First-principles data

| crystal | space group | theory | result |
|---|---|---|---|
| ZnHgS₂ | P4̄m2, no. 115 | HSE06 | calculated smallest direct gap 1.57 eV |
| Al₅As₃Se₃ | Pmm2, no. 25 | PBEsol, with HSE06's band energies | acoustic-phonon resistivity share ρ_ac/ρ for electrons (nearest 5%) 10 %; momentum relaxation time τ_m of electrons 41 fs; best-axis electron mobility from a full-matrix-element calculation 190 cm2/V·s; thermopower magnitude at an electron density of 10¹⁸ cm⁻³ from the same model 400 uV/K; electron density-of-states effective mass (HSE06) 0.59 m₀; percentage of hole resistivity due to acoustic phonon scattering (rounded to the nearest 5%) 5 % |